According to rev-vdW-DF2, *AlH(CH3)2Cl → *AlH(CH3)2 + *Cl on NiAl(100) (Al-terminated) (remark: this method missed its lab check; a bond is so stretched that an adsorbate may be little more than its pieces) has an activation barrier from the adsorbed reactant of 0.19 eV. According to RPBE//rev-vdW-DF2, the reaction (CH3)2NNH2* → N(CH3)2* + NH2* on Ru(0001) precovered with 3.1 Me-amd per nm² (1.59 nm² cell, Me-amd: N,N'-dimethylacetamidinate) (remark: the barrier may be too high, as the path starts above the reactants' lowest state; the reactant is unbound in this method, so this means little) has an activation barrier from the adsorbed reactant of 1.38 eV. At the optB88-vdW//rev-vdW-DF2 level, the dissociation of adsorbed SiCl2N(CH3)2 into adsorbed N(CH3)2 and SiCl2 on the Si-terminated Mo5Si3(110) surface (remark: the same calculation in rev-vdW-DF2 missed its lab check) shows an activation barrier from the adsorbed reactant of 0.62 eV. According to RPBE//rev-vdW-DF2, the formation of AlF2* and N(CH3)2* from Al(N(CH3)2)F2* on the Ni2Al3(10-11) surface terminated by aluminum (remark: the barrier may be far too high, as the path may not begin at the reactant's lowest pose) has an activation barrier from the adsorbed reactant of 1.07 eV and an energy of the transition state relative to the gas-phase reactant of -0.88 eV. At the optB88-vdW//rev-vdW-DF2 level, the reaction Mo((CH3)3CNH)((CH3)3CN)(NH)* → Mo((CH3)3CNH)((CH3)3CN)N* + H* on Mo/N-terminated β-Mo2N(001) (remark: the same calculation in rev-vdW-DF2 missed its lab check) shows an activation barrier from the adsorbed reactant of 0.93 eV. According to optB88-vdW//rev-vdW-DF2, the reaction HCOOH* → HCO* + OH* on Ir(111) precovered with 1.9 acac per nm² (1.61 nm² cell, acac: acetylacetonate) (remark: the same calculation in rev-vdW-DF2 missed its lab check on clean surfaces' barriers) has an activation barrier from the adsorbed reactant of 0.30 eV and a reverse activation barrier from the separately adsorbed products of 0.36 eV. According to optB88-vdW//rev-vdW-DF2, the reaction CH3C(CH2)NCCH3* → CH3CNC(CH2)CH2* + H* on Al/Cu-terminated θ-CuAl2(101) (remark: the same calculation in rev-vdW-DF2 missed its lab check) has an activation barrier from the adsorbed reactant of 1.05 eV. At the rev-vdW-DF2 level, the elementary step C2H2* + * → CHC* + H* on Rh(100) (remark: this method missed its lab check) shows an activation barrier from the adsorbed reactant of 0.79 eV and an energy of the transition state relative to the gas-phase reactant of -2.55 eV. According to optB88-vdW//rev-vdW-DF2, NH3* → NH2* + H* on N-precovered, Si-terminated TaSi2(10-12) (7.9 N/nm²) (slab area 1.53 × 10⁻¹⁴ cm² per cell) (remark: the same calculation in rev-vdW-DF2 missed its lab check on clean surfaces' barriers; the surface itself rearranges; the barrier may be too high, as the path starts above the reactants' lowest state; the layer rearranges into a higher form than its reference, and a lower one may exist; the search may have missed a lower arrangement of the layer; may include a further rebuilding of the surface) has an activation barrier from the adsorbed reactant of 1.40 eV and a reverse activation barrier from the separately adsorbed products of 2.41 eV. At the r²SCAN+rVV10//rev-vdW-DF2 level, the elementary step CH3CH2CH3* + * → CH3CH2CH2* + H* on Pt(111) (remark: the same calculation in rev-vdW-DF2 missed its lab check) shows an activation barrier from the adsorbed reactant of 0.56 eV and an energy of the transition state relative to the gas-phase reactant of 0.00 eV. At the RPBE//rev-vdW-DF2 level, the reaction Ni(CH2CHCH2)2* → Ni(CH2CHCH2)(CH2CCH2)* + H* on Ni-terminated δ-Ni2Si(100) (axes b < a < c) precovered with 2.9 N(CH3)2 per nm² (slab area 1.05 × 10⁻¹⁴ cm² per cell) (remark: the layer rearranges into a higher form than its reference, and a lower one may exist; an adsorbed state may be short-lived; the reactant is unbound in this method, so this means little) shows an activation barrier from the adsorbed reactant of 0.95 eV. According to rev-vdW-DF2, the reaction MoH2Cp2* → MoHCp2* + H* on Mo(321) precovered with 6.6 CO per nm² (slab area 1.67 × 10⁻¹⁴ cm² per cell) (remark: this method missed its lab check on clean surfaces' barriers; an adsorbate's ring lies on the surface, and has nearly left its metal) has an activation barrier from the adsorbed reactant of 0.38 eV. At the RPBE//rev-vdW-DF2 level, the reaction Hf(MeCp)2* → Hf(MeCp)* + (MeCp)* on Hf/N-terminated HfN(100) (remark: only an estimate, as no saddle converged) shows an activation barrier from the adsorbed reactant of 0.71 eV. At the r²SCAN+rVV10//rev-vdW-DF2 level, the reaction Cu(P(CH3)3)(acac)* → Cu(CH3C(O)CHC(CH2)O)(P(CH3)3)* + H* on Cu(111) (acac: acetylacetonate) (remark: the same calculation in rev-vdW-DF2 missed its lab check) shows an activation barrier from the adsorbed reactant of 0.91 eV and an energy of the transition state relative to the gas-phase reactant of -1.42 eV. According to r²SCAN+rVV10//rev-vdW-DF2, cyclo[C(CCH2)CHCHCHCH]_ads → cyclo[C(CCH2)CCHCHCH]_ads + H_ads at the Co/Si-terminated CoSi2(110) surface (remark: the same calculation in rev-vdW-DF2 missed its lab check) has an activation barrier from the adsorbed reactant of 0.68 eV and an energy of the transition state relative to the gas-phase reactant of -2.72 eV. At the RPBE//rev-vdW-DF2 level, bond scission in adsorbed CH2CHCH yielding CHCHCH* + H* on the Ni/Si termination of NiSi(010) (Miller indices for b < a < c) shows an activation barrier from the adsorbed reactant of 0.97 eV.